HSE06 on r2SCAN geometries gives an O atom (bonded to 3 In and 1 Zn; 3.40 Å from the defect) at an O vacancy holding two H (charge 0; as two H on metals; the missing O was bonded to 2 In and 1 Zn; nearest metals In at 2.0 Å, In at 2.1 Å, Zn at 2.2 Å, Ga at 2.9 Å and Zn at 3.3 Å) in a-InGaZnO<sub>4</sub> obtained at a quenching rate of 3 K ps⁻¹ (remark: such values missed their lab check; a learned potential made the glass) a C_Q(¹⁷O) of -2.64 MHz.